Computed values

Crystal; Space group; System; Functional; Remark; Result
orthorhombic ordered AlP₀.₂₅As₀.₅Sb₀.₂₅; Pmm2; -; GFN1-xTB (tight binding); -; wavenumber of the lowest-lying optical phonon at the Brillouin zone centre (negative if imaginary) -30.05 cm⁻¹
SnPb2S2I2; C2/m; -; SCAN+rVV10; -; alloy formation enthalpy from the C2/m parent compounds Pb₃S₂I₂ and Sn₃S₂I₂ 8.082 meV atom⁻¹
tetragonal MoPt₃Zn₂; P4/mmm; -; PBEsol; -; "single-crystal elastic constant C33 296.0 GPa; single-crystal elastic constant C44 98.36 GPa; ν_H 0.313; speed of sound (longitudinal, polycrystalline) 4.754 km/s; transverse sound velocity v_t of the polycrystalline aggregate 2.481 km/s; Debye temperature from elastic constants 340.4 K"
rhombohedral CoIr₃Sb₄Te₄; R3; -1.2% biaxial strain in the (0001) plane; PET-OMat-S (machine-learned potential); -; "energy difference ΔE with respect to the unstrained lattice 4.801 meV atom⁻¹; mean in-plane normal stress in the tension-positive convention -2.945 GPa"
LaPt2Cu2; P4/mmm; -; PBEsol; -; "DOS within ~0.2 eV of E_F 0.413 states/eV per atom; polycrystalline shear modulus in the Voigt-Reuss-Hill approximation 34.43 GPa; E_VRH 95.07 GPa; single-crystal elastic constant C11 189.5 GPa; single-crystal elastic constant C12 63.84 GPa; single-crystal elastic constant C13 130.8 GPa"
cubic Ag₂Sb; Fm3̄m; -; PBEsol; -; volume 22 Å3/atom
cubic Y₃InO; Pm3̄m; on the lattice of Y3AlO; r2SCAN; -; "mean nearest-neighbour distance 2.555 angstrom; average distance from the In site to its 12 nearest neighbors 3.337 angstrom"
tetragonal SrPdAuSi₂; I4̄m2; +2.4% uniaxial strain along [110]; HSE06; doubtful: the k-mesh, or the interpolation on it, may be too coarse; "energy difference ΔE with respect to the unstrained lattice 3.369 meV atom⁻¹; σ (uniaxial, tension positive) 2.248 GPa"